Calculated properties

- near-interface As vacancy complexed with 2 H atoms at Al2O3/cation-terminated In0.5Ga0.5As(001), 2.0 Å into the In0.5Ga0.5As from interface 1, the upper cation-terminated (001) face of In0.5Ga0.5As against Al2O3: TASK (remark: one site in one model; one charge is only metastable; the passivant doesn't stay bonded at the defect; includes a wider rearrangement of the stack; its depth differs with its charge; the same calculation in HSE06 missed its lab check) thermodynamic charge transition level ε(+5/+4) referenced to the In0.5Ga0.5As valence band maximum -0.41 eV, thermodynamic charge transition level ε(+5/+3) referenced to the In0.5Ga0.5As valence band maximum -0.91 eV, thermodynamic charge transition level ε(+4/+3) referenced to the In0.5Ga0.5As valence band maximum -1.40 eV, thermodynamic charge transition level ε(+3/+1) referenced to the In0.5Ga0.5As valence band maximum -0.32 eV, thermodynamic charge transition level ε(+2/+1) referenced to the In0.5Ga0.5As valence band maximum -0.89 eV
- In-vacancy defect near the interface of pseudomorphically strained In0.5Ga0.5As on InP(001), 2.2 Å into the In0.5Ga0.5As from interface 1, at a site bonded to 4 As: r2SCAN (remark: one site in one model; one charge is only metastable; the defect moves or rebonds away from this site; the same calculation in HSE06 missed its lab check) thermodynamic charge transition level ε(+3/+2) referenced to the In0.5Ga0.5As valence band maximum -0.13 eV, thermodynamic charge transition level ε(+3/+1) referenced to the In0.5Ga0.5As valence band maximum -0.36 eV, thermodynamic charge transition level ε(+2/+1) referenced to the In0.5Ga0.5As valence band maximum -0.58 eV